Computed values

We ran DFT (r2SCAN) on a CoSi3Th(100) slab (No. 107) (slab thickness = 10.3 Å) and found that its average distance from each atom to its closest neighbor is 2.402 Å, its film thickness t from the outermost nuclear positions is 8.552 Å and its separation of the closest pair of atoms is 2.167 Å.

We ran DFT (r2SCAN) on TiMoGe2Si2 (C2) and found that its mean density of states in a window of roughly ±0.2 eV centred on E_F is 0.402 states/eV per atom.

We ran DFT-PBEsol on an AsGa2N(11-20) slab (No. 156) (slab thickness = 7.1 Å) and found that its surface formation energy is 0.13 J m-2.

We ran DFT-PBE on a MgO2Zn(11-20) slab (No. 166) (slab thickness = 4.5 Å) and found that its ionisation energy is 4.34 eV.